α-cristobalite SiO2(101) slab terminated by 2.4 Me3SiO and 2.4 OH groups per nm² of surface, surface Si atom (bonded to O and 2 C, and to O of the adsorbate; 1.3 Å below the adsorbate-free surface's top heavy atom) beside reacted HCOOH (turned into C2H5O2 (with CH3 from the slab, on Si)), coverage 0.61 × 10¹⁴ cm⁻² / PBEsol ΔSCF on r2SCAN+rVV10 geometries (remark: its lab check passed, but had no case like this; one of several forms of this termination; other products may be lower) / binding energy Eb of the silicon 2p3/2 level with respect to the vacuum level of the surface without adsorbates (calibrated to one measured line) 106.44 eV / Si 2p3/2 core-level shift with respect to the substrate line -1.15 eV